Computed values

## quartz (SiO₂) in P3₂21, pair made of an interstitial H atom and Ge at the Si position, charge 0, spin 1/2, about C1 symmetry, nucleus: O with 1 Si at 1.62 Å and 1 Ge at 1.80 Å, 1.8 Å from the atom with the most spin
HSE results
remark: this charge is never the stable one
¹⁷O A_iso: -57.7 MHz
anisotropic ¹⁷O hyperfine coupling constant b (A∥ = a + 2b): -19.2 MHz
nuclear quadrupole coupling constant of ¹⁷O: -5.32 MHz
EFG asymmetry parameter η: 0.74
local spin population from Voronoi analysis: 0.109 electrons
PAW-sphere s spin population of the atom: 0.007 electrons

## alpha-Al₂O₃ in R-3c, pair made of an O vacancy and Ge at the Al position, charge 0, spin 1/2, about C1 symmetry, nucleus: O with 4 Al at 1.85 to 1.97 Å, 3.91 Å from the atom with the most spin
PBEsol on HSE06 geometries results
¹⁷O A_iso: -49.9 MHz
anisotropic ¹⁷O hyperfine coupling constant b (A∥ = a + 2b): -5.06 MHz
nuclear quadrupole coupling constant of ¹⁷O: 2.46 MHz
local spin population from Voronoi analysis: 0.039 electrons

## m-HfO₂, Co at the Hf position, charge +1, spin 1, about C1 symmetry, nucleus: O with 1 Co at 1.86 Å and 2 Hf at 2.08 to 2.09 Å, 1.86 Å from the atom with the most spin
PBEsol on HSE06 geometries results
remark: a lower, rearranged state exists; the ground state is unsure; another electronic state than HSE06's
¹⁷O A_iso: -1.76 MHz
anisotropic ¹⁷O hyperfine coupling constant b (A∥ = a + 2b): 3.49 MHz
nuclear quadrupole coupling constant of ¹⁷O: -6.69 MHz
local spin population from Voronoi analysis: 0.007 electrons